- SrRhZn (P4/nmm), (100) surface, 4.5 Å film: HSE03 computed E<sub>gap</sub> 0.00 eV
- Hf<sub>12</sub>Al<sub>3</sub>Sn (P4/mmm), neutral hafnium vacancy (site 4 of 5), 32-atom cell, μ<sub>i</sub> = μ<sub>i</sub>(pure element): r²SCAN formation energy E<sub>f</sub> 2.44 eV
- ordered CdSe<sub>0.625</sub>Te<sub>0.375</sub> (P3m1), neutral selenium vacancy (site 3 of 5), 48-atom cell, μ<sub>i</sub> = μ<sub>i</sub>(pure element): r2SCAN+SOC (remark: doubtful: it includes the strain energy of another functional's geometry) formation energy E<sub>f</sub> 3.16 eV
- SnGeSi (I-4m2), neutral Si vacancy (next to 4 Ge), 30-atom cell, from the pure elements: LDA (remark: doubtful: it includes the strain energy of another functional's geometry) formation energy E<sub>f</sub> 2.71 eV
- Pt<sub>2</sub>In<sub>3</sub> (P-3m1): PBEsol D(E) averaged from about 0.4 eV below to about 0.4 eV above E<sub>F</sub> 0.252 states/eV per atom
- Hf3ZrC2N2 (C2/m), neutral Hf vacancy (next to 2 C and 4 N), 32-atom cell: r²SCAN D(E) averaged from about 0.4 eV below to about 0.4 eV above E<sub>F</sub> 0.161 states/eV per atom
- Ba2Au2Sn (Immm), (010) surface, 6.4 Å film: PET-OMat-S (machine-learned potential) surface energy 0.31 J m-2
- Rb<sub>2</sub>AgCoCl<sub>6</sub> (P-3m1), (10-10) slab, 5.9 Å thick film: HSE06 valence band maximum below the vacuum level 5.93 eV
- Pd<sub>5</sub>Ni (P4/mmm), (101) slab, 10.6 Å thick film: r²SCAN average distance from each atom to its closest neighbor 2.625 angstrom, extent of the slab's atomic coordinates along the surface normal 9.691 angstrom, shortest interatomic distance 2.521 angstrom
- Ag<sub>2</sub>CdP<sub>2</sub>S<sub>6</sub>, neutral phosphorus-on-sulfur antisite in a sheet, 33-atom simulation cell: HISS (remark: doubtful) EA 5.02 eV
- SnSe<sub>5</sub> (C2/m), lead incorporated on the tin sublattice, 1 of 6 replaced: PET-OMat-S (machine-learned potential) (remark: doubtful: it includes the strain energy of another functional's geometry) substitution energy E<sub>sub</sub> 0.95 eV
- SrMnAsO<sub>6</sub> (P312), neutral oxygen vacancy, 27-atom simulation cell: r²SCAN D(E) averaged from about 0.4 eV below to about 0.4 eV above E<sub>F</sub> 0.048 states/eV per atom, spin polarisation of the electronic states near the Fermi level 99.62 %, total magnetization of the cell 8 Bohr magnetons, maximum atom-resolved spin moment 2.591 Bohr magnetons
- ordered PbS<sub>0.6</sub>Te<sub>0.4</sub> (R-3m): LDA computed smallest direct gap 0.417 eV
- HNiOF (R3m), Pd substituting for Ni, 1 in 7: HSE06 (remark: doubtful: it includes the strain energy of another functional's geometry) substitution energy E<sub>sub</sub> 3.21 eV
- Zr<sub>5</sub>Sb<sub>3</sub>Se (P6<sub>3</sub>/mcm), nitrogen incorporated on the selenium sublattice, 1 of 4 replaced: r2SCAN+rVV10+SOC (remark: doubtful: it includes the strain energy of another functional's geometry) substitution energy E<sub>sub</sub> -0.96 eV
- ordered Mg<sub>0.5</sub>Zn<sub>0.5</sub>Se<sub>0.75</sub>Te<sub>0.25</sub> (Cm), (010) slab, 8.3 Å thick film: HSE06 surface energy 0.37 J m-2